Calculated properties

We ran HSE06+D3 on Nb2Te9 in C2/c, #15 and found that its volumetric mass density is 6.191 g/cm^3, its mean nearest-neighbour (NN) spacing is 2.744 Å, its a is 11.58 Å, its cell parameter along the b axis is 13.86 Å, its lattice constant c is 8.958 Å and its angle between the a and c axes of the conventional cell is 95.40 degrees.
When AuAlSnSe4 in I-4, #82 is calculated with HSE06, the volumetric mass density is 5.822 g/cm^3, the mean nearest-neighbour (NN) spacing is 2.457 Å, the a is 5.822 Å, the lattice constant c is 11.09 Å and the average distance from the Au site to its 4 nearest neighbors is 2.621 Å.
When Zn2Hf2GeO8 in C2/m, #12 is calculated with r²SCAN, the volumetric mass density is 7.360 g/cm^3, the mean nearest-neighbour (NN) spacing is 1.956 Å, the a is 11.41 Å, the cell parameter along the b axis is 3.142 Å, the lattice constant c is 10.02 Å and the angle between the a and c axes of the conventional cell is 120.2 degrees.
We ran r²SCAN on HfCoGa5 in P4/mmm, #123 and found that its volumetric mass density is 8.871 g/cm^3, its mean nearest-neighbour (NN) spacing is 2.541 Å, its a is 4.098 Å, its lattice constant c is 6.531 Å and its average distance from the Hf site to its 14 nearest neighbors is 2.925 Å.
When W3MoCu2Co10 in P4/mmm is calculated with PBEsol, the volumetric mass density is 12.43 g/cm^3, the mean nearest-neighbour (NN) spacing is 2.507 Å, the a is 5.121 Å, the lattice constant c is 6.948 Å and the average distance from the Co site to its 12 nearest neighbors is 2.526 Å.
We ran HSE06+D3 on C9H4IN3S2 in P21/c, #14 and found that its volumetric mass density is 2.106 g/cm^3, its mean nearest-neighbour (NN) spacing is 1.302 Å, its a is 4.841 Å, its cell parameter along the b axis is 21.04 Å, its lattice constant c is 10.72 Å and its angle between the a and c axes of the conventional cell is 94.14 degrees.
We ran HSE06 on Ga4Y3N7 in R3m, #160 and found that its volumetric mass density is 5.396 g/cm^3, its mean nearest-neighbour (NN) spacing is 2.022 Å, its a is 3.400 Å, its lattice constant c is 59.36 Å and its avg. 1NN shell distance (Y site) is 2.165 Å.
We ran r2SCAN+D3(BJ) on SbS2 in Pa-3, #205 and found that its volumetric mass density is 4.640 g/cm^3, its mean nearest-neighbour (NN) spacing is 2.631 Å, its a is 6.432 Å and its shortest distance between antimony and a neighbouring atom is 2.631 Å.
When Fe10Ga5Si in Immm, #71 is calculated with PBEsol, the volumetric mass density is 8.304 g/cm^3, the mean nearest-neighbour (NN) spacing is 2.409 Å, the a is 6.127 Å, the cell parameter along the b axis is 7.810 Å, the lattice constant c is 7.817 Å and the average distance from the Si site to its 12 nearest neighbors is 2.553 Å.
When LaCr12 in I4/mmm, #139 is calculated with r²SCAN, the volumetric mass density is 7.331 g/cm^3, the mean nearest-neighbour (NN) spacing is 2.383 Å, the a is 8.689 Å, the lattice constant c is 4.578 Å and the avg. 1NN shell distance (Cr site) is 2.590 Å.
When CoCu5Al4 in P3m1 is calculated with r²SCAN, the volumetric mass density is 6.181 g/cm^3, the mean nearest-neighbour (NN) spacing is 2.562 Å, the a is 2.664 Å, the lattice constant c is 21.18 Å and the average distance from the Co site to its 12 nearest neighbors is 2.604 Å.
We ran r²SCAN on PtCu2Al4 in C2/m and found that its volumetric mass density is 7.262 g/cm^3, its mean nearest-neighbour (NN) spacing is 2.570 Å, its a is 8.476 Å, its cell parameter along the b axis is 2.857 Å, its lattice constant c is 8.152 Å and its angle between the a and c axes of the conventional cell is 94.98 degrees.